First-principles data

r²SCAN+rVV10 run on SrAg3Se3 (R-3) finished: field gradient Vzz (Ag) = -1.65 ×10²¹ V/m², field gradient's asymmetry (Ag) = 0.57, field gradient Vzz (Sr) = 0.10 ×10²¹ V/m², field gradient's asymmetry (Sr) = 0.00, quadrupole coupling size (Sr) = 0.773 MHz, highest NQR line (Sr) = 0.129 MHz
DFT (r2SCAN) run on VCr3Ga2C2 (P3m1) finished: plasma frequency = 2.26 eV, rms Fermi velocity = 1.96 ×10⁵ m/s, resistivity times mean free path = 21.5 ×10⁻¹⁶ Ω m², lowest plasma frequency = 0.91 eV, highest plasma frequency = 2.69 eV, resistivity times mean free path along best axis = 15.5 ×10⁻¹⁶ Ω m²
DFT (r2SCAN) run on Ba5Au4Zn (P4/mmm) finished: calculated band gap with spin-orbit coupling = 0.00 eV
r²SCAN+rVV10 run on Rb2SmYSe4 (P2/m) finished: hole mass (along b) = 0.53 m_e, hole mass (along a) = 0.53 m_e, hole mass (normal to the ab plane) = 3.3 m_e
r²SCAN+rVV10 run on Rb2KHTe (P4/mmm) finished: energy above hull = 8 meV/atom, cohesive energy = 2.35 eV/atom, density = 3.44 g/cm³, formation energy with spin-orbit coupling = -0.858 eV/atom
DFT (r2SCAN) run on BaOs(PO4)2 (C2/m) finished: mean Bader charge (Ba) = 1.72 e, mean Bader charge (Os) = 2.19 e, mean Bader charge (P) = 3.87 e, mean Bader charge (O) = -1.46 e
DFT (r2SCAN) run on TiMnRuSi (F-43m) finished: mean Bader basin volume (Ti) = 8.8 Å³, mean Bader basin volume (Mn) = 11.8 Å³, mean Bader basin volume (Ru) = 17.3 Å³, mean Bader basin volume (Si) = 13.0 Å³
DFT (r2SCAN) run on NpOsSi (Pnma) finished: electrons per atom (filled shells, Si 3p) = 2.5, band centre from the Fermi level (filled shells, Si 3p) = -3.71 eV
DFT (r2SCAN) run on beta-ThNi2P2 finished: colour CIELAB (L*) = 76, colour CIELAB (a*) = 0.00, colour CIELAB (b*) = 6, colour CIELAB (C*) = 6
hybrid DFT (HSE06) run on PbFe2I8 (C2/m) finished: calculated least direct gap = 2.07 eV, calculated band gap with spin-orbit coupling = 1.88 eV
r²SCAN+rVV10 shifted to the HSE06 gap run on C13H12HgN8 (P-1) finished: refractive index at 589 nm (at 31° from a) = 1.69, refractive index at 589 nm (at 11° from b) = 2.09, refractive index at 589 nm (at 20° from c) = 2.50
hybrid DFT (HSE06) run on Ta3SI7 (P3m1) finished: calculated band gap = 1.25 eV
DFT (r2SCAN) run on TbZn3 (Pnma) finished: elastic constant (C11) = 108 GPa, elastic constant (C12) = 60.3 GPa, elastic constant (C13) = 64.0 GPa, elastic constant (C22) = 150 GPa, elastic constant (C23) = 44.0 GPa, elastic constant (C33) = 136 GPa
r²SCAN+U run on Y3Ga3V2O12 (C2/c) finished: electrons per atom (filled shells, Y 4d) = 1.1, band centre from the valence band top (filled shells, Y 4d) = -4.55 eV, electrons per atom (filled shells, Ga 4s) = 0.5, band centre from the valence band top (filled shells, Ga 4s) = -7.18 eV, electrons per atom (filled shells, Ga 4p) = 0.8, band centre from the valence band top (filled shells, Ga 4p) = -5.17 eV
DFT (r2SCAN) run on LiSmEu2O4 (Pnma) finished: resistivity times mean free path along worst axis = 642 ×10⁻¹⁶ Ω m², spin polarisation of current = 39 %
r²SCAN+rVV10 run on La3Bi2Sb (Immm) finished: interband ε2 (0.5 eV) = 5.5, interband ε2 (0.75 eV) = 12, interband ε2 (1 eV) = 12, interband ε2 (1.25 eV) = 13, interband ε2 (1.5 eV) = 12, interband ε2 (2 eV) = 9.6
DFT (r2SCAN) run on Mg3Pd2In9 (Immm) finished: field gradient Vzz (Pd) = 2.42 ×10²¹ V/m², field gradient's asymmetry (Pd) = 0.53, quadrupole coupling size (Pd) = 38.6 MHz, highest NQR line (Pd) = 11.0 MHz
DFT (r2SCAN) run on LaCuSnSe3 (Cmcm) finished: r2SCAN gap without the coupling = 1.37 eV
r²SCAN+U run on Rb2KUF6 (P21/c) finished: mean Bader basin volume (Rb) = 27.3 Å³, mean Bader basin volume (K) = 19.6 Å³, mean Bader basin volume (U) = 20.4 Å³, mean Bader basin volume (F) = 19.0 Å³
r²SCAN+rVV10 run on C5H4BrNO (Pna21) finished: volume = 11.6 Å³/atom
DFT (r2SCAN) run on LiAg3Ru2O6 (C2/m) finished: nearest neighbours (Ru–O) = 1.99 Å, nearest neighbours (Li–O) = 2.09 Å, nearest neighbours (Ag–O) = 2.10 Å
r²SCAN+rVV10 run on Sn(CH3)2(SCN)2 (Pmmn) finished: distance to the next valence band = 0.00 eV
r²SCAN shifted to the HSE06 gap run on Zn2Ge2As3P (C2) finished: calculated onset above band gap = 0.11 eV, onset of direct absorption at 10 per μm = 2.28 eV, direct absorption at 589 nm = 5.7 per μm, efficiency of an ideal solar cell 0.5 μm thick by direct absorption = 29.3 %
GW (G₀W₀@r²SCAN) run on Be2Si2AsP3 (C2) finished: calculated least direct gap = 2.05 eV, quasiparticle weight at valence top = 0.78, quasiparticle weight at conduction bottom = 0.80, calculated band gap with spin-orbit coupling = 1.90 eV, calculated least direct gap with spin-orbit coupling = 2.01 eV
r²SCAN shifted to the HSE06 gap run on Na2BaNpF8 (I-4m2) finished: refractive index at 589 nm (across c) = 1.49, refractive index at 589 nm (along c) = 1.50
r²SCAN+U+rVV10 run on TlTi2Cl6 (C2/m) finished: nearest neighbours (Ti–Cl) = 2.46 Å, nearest neighbours (Tl–Cl) = 3.13 Å
DFT (r2SCAN) run on Ag2AlBO4 (I-4) finished: gap slope with pressure = 8.2 meV/GPa, calculated gap slope with log volume = -1.30 eV, calculated least direct gap slope with log volume = -1.30 eV, hydrostatic bulk modulus = 159 GPa
r²SCAN+rVV10 run on C12H10N2S2Sn (P-1) finished: elastic constant (C45) = 1.0 GPa, elastic constant (C46) = 2.5 GPa, elastic constant (C56) = -1.3 GPa
r²SCAN+rVV10 run on Rb2GeSe3 (P-1) finished: electrons per atom (filled shells, Rb 4p) = 6.0, band centre from the valence band top (filled shells, Rb 4p) = -10.22 eV, electrons per atom (filled shells, Ge 4s) = 1.3, band centre from the valence band top (filled shells, Ge 4s) = -9.10 eV, electrons per atom (filled shells, Ge 4p) = 2.3, electrons per atom (filled shells, Se 4p) = 4.8
r²SCAN+U shifted to the HSE06 gap run on Ca2SnVO6 (P21/c) finished: refractive index at 589 nm (at 47° from c) = 2.08, refractive index at 589 nm (along b) = 2.13, refractive index at 589 nm (at 13° from a) = 2.16
r²SCAN shifted to the HSE06 gap run on Cs2ZnSn (Cmcm) finished: calculated onset above band gap = 0.07 eV, onset of direct absorption at 10 per μm = 1.49 eV, direct absorption at 589 nm = 45 per μm, efficiency of an ideal solar cell 0.5 μm thick by direct absorption = 29.6 %
r²SCAN+rVV10 run on SmErIn2Se4 (P2/m) finished: electron density of states mass = 1.1 m_e, effective density of conduction states at 300 K = 3e+19 per cm³, distance to the next conduction band = 0.12 eV, hole mass = 0.23 m_e, hole density of states mass = 0.25 m_e, effective density of valence states at 300 K = 3.1e+18 per cm³